According to r²SCAN, the oxygen–hafnium complex (O_i–Hf_Si) in alpha-quartz silicon dioxide in P3221, No. 154 (q = 0, point group C1) has an O-O bond distance at the defect site of 1.522 Å and a total spin moment m_spin of 0 μ_B. At the RPBE at r2SCAN's lattice level, the oxygen–titanium complex (O_i–Ti_Hf) in monoclinic hafnia (charge state 0, 3-fold coordinated O site, C1 symmetry) shows an O-O bond distance at the defect site of 1.494 Å.